Calculated properties

Calculations on a germanium-on-boron substitution (GeB) in BCoO₃ (R3̄c, No. 167) (Δμ from equilibrium with the host's decomposition products) with r2SCAN with HSE06 band edges yield a formation energy (charge +1, Fermi level at VBM) of 0.42 eV and a formation energy (charge 0, Fermi level at VBM) of 1.98 eV.
Calculations on CrFMoO₄ (101) (P4/nmm, No. 129) (half a plane of Cr₂O₄ termination above Mo, from the bulk band edges) with HSE06 hybrid DFT yield an E_vac − E_CBM of 3.4 eV.
Calculations on a vacancy on the potassium sublattice (VK) in CsKS₃Zr (C2/c, No. 15) with r2SCAN+rVV10 with HSE06 band edges (remark: further charges may be stable) yield a transition level (3+/+) above Ev of 0.25 eV, a transition level (3+/+) below Ec of 2.75 eV, an acceptor level (0/-) above Ev of 0.80 eV and an acceptor level (0/-) below Ec of 2.20 eV.
With r2SCAN with HSE06 band edges, we obtain for a zirconium-on-lanthanum substitution (ZrLa) in LaO₆Y₃ (C2, No. 5) (Wyckoff position 2a (0, 0, 0)) (remark: further charges may be stable) a transition level (+/-) above Ev of 4.95 eV and a transition level (+/-) below Ec of 0.24 eV.
With r2SCAN+rVV10 with HSE06 band edges, we obtain for a lithium-on-strontium substitution (LiSr) in AlSb₃Sr₃ (Cmce, No. 64) (8f site at (0, 0.19, 0.15), most favorable growth conditions for the defect) a defect formation enthalpy with the Fermi energy at midgap of 0.80 eV.
With r2SCAN with HSE06 band edges, we obtain for a calcium-on-yttrium antisite (CaY) in CaO₄Y₂ (Cmcm, No. 63) (remark: further charges may be stable) a zero-phonon energy for electron capture at a centre of charge 0 of 3.75 eV, a Franck–Condon relaxation energy on electron trapping by the 0 charge state of 1.18 eV, a mean energy of the phonons coupled to electron capture by a center of charge 0 of 51 meV, a lower bound on the Huang–Rhys factor S for electron capture in charge state 0 of 23.1, a configuration-coordinate crossing-point barrier for electron capture by the 0 charge state of 1.40 eV and a luminescence band maximum for radiative capture of an electron by the defect with charge 0 of 2.57 eV.
Calculations on a substitutional sulfur atom paired with a substitutional bismuth atom (SGe–BiGe) in Ge-I with HSE06 hybrid DFT (remark: shallow levels aren't counted) yield a maximum stable defect charge q of 1 e and a minimum stable charge of -1 e.
Calculations on a boron-on-carbon substitution (BC) in 3C-CSi with HSE06 hybrid DFT yield a defect magnetic moment μ in the q = +1 state of 2 μB, a defect magnetic moment μ in the q = 0 state of 1 μB and a defect magnetic moment μ in the q = -1 state of 0 μB.